DFT results

Calculations on the Hg(Ge) defect in argutite (GeO2) (charge +1, spin 1/2, about D2h symmetry, nucleus: Ge with 6 O at 1.84 to 1.92 Å, 2.96 Å from the atom with the most spin, mean of 2 alike) with hybrid DFT (HSE06) yield a germanium-73 quadrupole coupling constant (QCC) of -20.6 MHz, a ηQ of 0.77, a N↑ − N↓ in the atom's Voronoi cell of 0.000 electrons, a site-projected net spin of s character (PAW sphere) of -0.001 electrons, a spin-up minus spin-down p occupation in the atom's PAW sphere of -0.001 electrons and an integrated d spin density inside the atomic PAW sphere of 0.001 electrons.